{"compound": "tetragonal Al₃Mn₂Ir", "space_group": "#123", "method": "LDA", "density of states within about 0.2 eV of the Fermi level [states/eV per atom]": 0.708, "spin polarisation near the Fermi level [%]": -76.50, "largest spin moment on one atom [μB]": 1.648}
{"compound": "monoclinic Sn₄CuAuPd₄", "space_group": "#6", "method": "MS-B86bl", "density of states within about 0.2 eV of the Fermi level [states/eV per atom]": 0.341}
{"compound": "Au3AgSn3", "space_group": "Cm", "method": "LDA", "density of states within about 0.2 eV of the Fermi level [states/eV per atom]": 0.375}
{"compound": "rhombohedral AuBr₃", "space_group": "#166", "method": "PBEsol", "density of states within about 0.2 eV of the Fermi level [states/eV per atom]": 0.453, "mean Fermi velocity [10⁵ m/s]": 2.446}
{"compound": "orthorhombic ZnPd₂Y", "space_group": "#51", "method": "rMS-RPBEl", "density of states within about 0.2 eV of the Fermi level [states/eV per atom]": 0.491}
{"compound": "Nb4GaC2Sb", "space_group": "P-6m2", "system": "at 3 GPa", "method": "TM", "density of states within about 0.2 eV of the Fermi level [states/eV per atom]": 0.353}
{"compound": "rhombohedral Bi", "system": "under biaxial strain of +2% in the (101̄0) plane, other dimensions fixed", "method": "r2SCAN+D3(BJ)", "density of states within about 0.2 eV of the Fermi level [states/eV per atom]": 0.082}
{"compound": "FeV2TeS5", "space_group": "Cm", "method": "vdW-DF2", "density of states within about 0.2 eV of the Fermi level [states/eV per atom]": 0.533, "spin polarisation near the Fermi level [%]": -54.64, "largest spin moment on one atom [μB]": 2.140}
{"compound": "orthorhombic In₃Nb₅", "space_group": "#65", "method": "HSE06", "density of states within about 0.2 eV of the Fermi level [states/eV per atom]": 0.470}
{"compound": "Ni2MnGa", "space_group": "I4/mmm", "system": "at 15 GPa", "method": "PBEsol", "remark": "doubtful: the average over energy may be far from the value at the Fermi level itself, and can even change the other way", "density of states within about 0.2 eV of the Fermi level [states/eV per atom]": 0.494, "spin polarisation near the Fermi level [%]": -5.86}
{"compound": "tetragonal EuOI", "space_group": "#129", "method": "rVV10", "density of states within about 0.2 eV of the Fermi level [states/eV per atom]": 1.943, "spin polarisation near the Fermi level [%]": 96.69, "largest spin moment on one atom [μB]": 6.062}
{"compound": "LaZnGe2", "space_group": "P21/m", "method": "optB88-vdW", "density of states within about 0.2 eV of the Fermi level [states/eV per atom]": 0.344}
{"compound": "monoclinic In₂Ag₃", "space_group": "#12", "method": "PBEsol", "density of states within about 0.2 eV of the Fermi level [states/eV per atom]": 0.276}
{"compound": "MoNbCN", "space_group": "C2/m", "method": "PBEsol", "density of states within about 0.2 eV of the Fermi level [states/eV per atom]": 0.453}
{"compound": "trigonal SnPbMgSe₃", "space_group": "#156", "system": "with the lattice vectors of MgPbSnS₃", "method": "PBEsol", "density of states within about 0.2 eV of the Fermi level [states/eV per atom]": 0.053, "shear modulus (Hill average) [GPa]": 34.77, "Young's modulus (Hill average) [GPa]": 92.64, "elastic constant C11 [GPa]": 133.2, "elastic constant C12 [GPa]": 55.31, "elastic constant C13 [GPa]": 83.07}
{"compound": "rock-salt InAs", "system": "under an applied pressure of 4 GPa", "method": "LAK", "density of states within about 0.2 eV of the Fermi level [states/eV per atom]": 0.524, "mean Fermi velocity [10⁵ m/s]": 7.573}
{"compound": "cubic Pt₃Hf", "space_group": "#221", "system": "with the lattice vectors of CrPt₃", "method": "MN15-L", "density of states within about 0.2 eV of the Fermi level [states/eV per atom]": 0.066}
{"compound": "Zn3Sn2Se5", "space_group": "I4/mmm", "method": "r2SCAN", "density of states within about 0.2 eV of the Fermi level [states/eV per atom]": 0.188}
{"compound": "TiNi5", "space_group": "C2/m", "method": "TM", "density of states within about 0.2 eV of the Fermi level [states/eV per atom]": 1.055}
{"compound": "FeGe2", "space_group": "I4/mcm", "system": "+4.5% shear strain between [110] and [001]", "method": "PBEsol", "density of states within about 0.2 eV of the Fermi level [states/eV per atom]": 0.482, "spin polarisation near the Fermi level [%]": -26.16, "largest spin moment on one atom [μB]": 1.176, "energy relative to the unstrained cell [meV/atom]": 5.446, "shear stress [GPa]": 2.869, "experiment": "unstrained FeGe2 (I4/mcm): ordered moment 1 μB (for Fe, 4.2 K, approximate)"}
{"compound": "hexagonal NbSe", "space_group": "#194", "system": "with the lattice vectors of NbS", "method": "HSE06", "density of states within about 0.2 eV of the Fermi level [states/eV per atom]": 0.475, "mean Fermi velocity [10⁵ m/s]": 7.121}
{"compound": "tetragonal Sn₂ZrFe₂", "space_group": "#139", "method": "LDA (VWN)", "density of states within about 0.2 eV of the Fermi level [states/eV per atom]": 0.988, "spin polarisation near the Fermi level [%]": -52.19, "largest spin moment on one atom [μB]": 2.334}
{"compound": "trigonal Ga₂Au₂CaSr", "space_group": "#164", "method": "PBEsol", "remark": "doubtful: the k-mesh, or the interpolation on it, may be too coarse", "density of states within about 0.2 eV of the Fermi level [states/eV per atom]": 0.570}
{"compound": "WAg2Co", "space_group": "Cmcm", "method": "r2SCAN", "density of states within about 0.2 eV of the Fermi level [states/eV per atom]": 0.844}
{"compound": "rhombohedral Mo₃Ti₂", "space_group": "#166", "system": "with the lattice vectors of V₂Mo₃", "method": "HSE03", "density of states within about 0.2 eV of the Fermi level [states/eV per atom]": 0.715}
{"compound": "orthorhombic TiBrI₂", "space_group": "#40", "system": "+2% uniaxial deformation along [010]", "method": "rVV10", "remark": "doubtful: the k-mesh, or the interpolation on it, may be too coarse", "density of states within about 0.2 eV of the Fermi level [states/eV per atom]": 0.959, "spin polarisation near the Fermi level [%]": 52.12, "largest spin moment on one atom [μB]": 0.149}
{"compound": "Nb2AuC", "space_group": "P63/mmc", "method": "PBEsol", "density of states within about 0.2 eV of the Fermi level [states/eV per atom]": 0.513}
{"compound": "V2RhPt", "space_group": "P4/mmm", "method": "r2SCAN", "density of states within about 0.2 eV of the Fermi level [states/eV per atom]": 0.888, "mean Fermi velocity [10⁵ m/s]": 4.048}
{"compound": "cubic PbSnW₆", "space_group": "#200", "method": "r2SCAN+rVV10", "density of states within about 0.2 eV of the Fermi level [states/eV per atom]": 0.513}
{"compound": "hexagonal TiB₂", "method": "WC", "density of states within about 0.2 eV of the Fermi level [states/eV per atom]": 0.140}
{"compound": "YCoOsGe2", "space_group": "I-4m2", "method": "AM05", "density of states within about 0.2 eV of the Fermi level [states/eV per atom]": 0.458}
{"compound": "orthorhombic Hg₃GeS₂Se₂", "space_group": "#65", "method": "rSCAN", "density of states within about 0.2 eV of the Fermi level [states/eV per atom]": 0.230}